crystal  symmetry  system  theory  remark  result
Al1 Ga5 N1 P5  Pm  neutral Ga vacancy (V_Ga) (site 5 of 5), calculated in a cell of 24 atoms  PBEsol  doubtful  total magnetization of the cell 0.987 Bohr magnetons
Al4 In2 P3 Sb3  P3m1  Cd on the In site (Cd_In) (next to 3 P and 1 Sb), substitution level 1/8  r2SCAN0  doubtful  total magnetization of the cell 0.000 Bohr magnetons; largest local magnetic moment (spin contribution) 0.000 Bohr magnetons
K2AgBi  Cmcm  Sn substituting for Bi, 1 in 8  HSE06  -  total magnetization of the cell 1 Bohr magnetons; largest local magnetic moment (spin contribution) 0.265 Bohr magnetons
cadmoselite (cadmium(II) selenide)  -  Pd on the Cd site (Pd_Cd), substitution level 1/18  r²SCAN  -  total magnetization of the cell 2 Bohr magnetons; largest local magnetic moment (spin contribution) 0.869 Bohr magnetons